Calculated properties

| Crystal | Symmetry | Functional | Total magnetic moment per atom [Bohr magnetons per atom] |
|---|---|---|---|
| monoclinic CuBaSbSe3 | Cc, #9 | HSE | 0.00 |
| hexagonal TaTlSe2 | P-6m2, #187 | r²SCAN | 0.00 |
| rock-salt ZrN | Fm-3m | GGA-PBEsol | 0.00 |
| cubic InThLi2 | Fm-3m, #225 | r²SCAN | 0.00 |
| monoclinic CuSeCl | C2/m, #12 | r2SCAN+rVV10 | 0.00 |
| rhombohedral Rb2CdC2O6 | R-3m, #166 | r²SCAN | 0.00 |
| Lu3Th | Pm-3m | r²SCAN | 0.00 |
| half-Heusler RhScTe | - | optB86b-vdW | 0.00 |
| monoclinic NbAgCl6 | C2, #5 | r2SCAN+rVV10 | 0.00 |
| K4S3Cl2 | Pnma | r2SCAN+rVV10 | 0.00 |
| cubic PbLiSb | F-43m, #216 | r²SCAN | 0.00 |
| monoclinic WPb2O5 | C2/c, #15 | r²SCAN | 0.00 |
| monoclinic Zn2Si2O9B2 | P21, #4 | r2SCAN+rVV10 | 0.00 |
| monoclinic ScZnKSe3 | P21/m, #11 | r2SCAN+rVV10 | 0.00 |
| tetragonal Zn15Cu8Te6 | P-4m2, #115 | LDA | 0.00 |
| hexagonal PtThGe | P63mc, #186 | r²SCAN | 0.00 |
| tetragonal Zr4Si3Sb5 | P-4m2, #115 | r2SCAN+rVV10 | 0.00 |
| monoclinic TaScSr2O6 | C2/m, #12 | r²SCAN | 0.00 |
| tetragonal PdCo2Zr3 | P4/mmm, #123 | r²SCAN | 0.00 |
| rhombohedral BeKCl3 | R32, #155 | HSE | 0.00 |
| rhombohedral SnCaPBr | R3m, #160 | r2SCAN+rVV10 | 0.00 |
| rhombohedral AlGeTe | R-3m, #166 | vdW-DF3-opt2 | 0.00 |
| orthorhombic InHS2 | Pmn21, #31 | r²SCAN | 0.00 |
| hexagonal CuScSiH | P-6m2, #187 | GGA-PBEsol | 0.00 |
| KNa5Te2F2 | P4/mmm | r²SCAN | 0.00 |
| hexagonal NbBiS2 | P63/mmc, #194 | GGA-PBEsol | 0.00 |
| monoclinic GdP5 | P21/m, #11 | r²SCAN | 0.00 |
| ramsdellite TiO2 | Pnma, #62 | r²SCAN | 0.00 |
| rhombohedral Ni2Po2Br | R-3m, #166 | r²SCAN | 0.00 |
| NaLaGeSe4 | P21 | r²SCAN | 0.00 |
| monoclinic GeH2·NH3·H2O | P21, #4 | r2SCAN+rVV10 | 0.00 |
| 1T-TaS2 | - | r²SCAN | 0.00 |